First-principles data

MgIr4Ga3 (P4/mmm) by r²SCAN → bulk modulus 227 GPa
Y2MgMnO6 (C2/m) by r²SCAN+U → bulk modulus 169 GPa
GeB2O3F2 (P31m) by r²SCAN+rVV10 → bulk modulus 76 GPa
Mn2N (P42/mnm) by r²SCAN → bulk modulus 124 GPa
LaNi3CuZn (P2/m) by r²SCAN → bulk modulus 125 GPa
Mg2Ni6N (Fm-3m) by r²SCAN → bulk modulus 167 GPa
Eu3Ge5 (Cmcm) by r²SCAN → bulk modulus 52 GPa
Sr4NiFe3O12 (Im-3m) by r²SCAN+U → bulk modulus 147 GPa
Sn5Sb4As (I4/mmm) by r²SCAN+rVV10 → bulk modulus 63 GPa
AgZn2Al3 (Cmc21) by r²SCAN → bulk modulus 83 GPa
Th3PN3 (R-3) by r²SCAN → bulk modulus 108 GPa
CoNi2Cu (P4/mmm) by r²SCAN → bulk modulus 200 GPa
Ba4Bi2O9 (P-1) by r²SCAN → bulk modulus 72 GPa
Sc4PdInAl2 (R-3m) by r²SCAN → bulk modulus 87 GPa
LaCdTl (P63/mmc) by r²SCAN → bulk modulus 54 GPa
Mg3PdGa3 (C2/m) by r²SCAN → bulk modulus 65 GPa
C8H5F3N2 (P32) by r²SCAN+rVV10 → bulk modulus 11 GPa
BaPdAu (P-6m2) by r²SCAN → bulk modulus 56 GPa
Mn2ScInO6 (R3) by r²SCAN+U → bulk modulus 174 GPa
TiPt12In3 (P4/mmm) by r²SCAN → bulk modulus 227 GPa
cubic In2Ge2O7 by r²SCAN → bulk modulus 229 GPa
Ca2Mg3Ga2 (C2/m) by r²SCAN → bulk modulus 40 GPa
V2CrCo (P4/mmm) by r²SCAN → bulk modulus 173 GPa
Mg2PtO4 (Imma) by r²SCAN → bulk modulus 156 GPa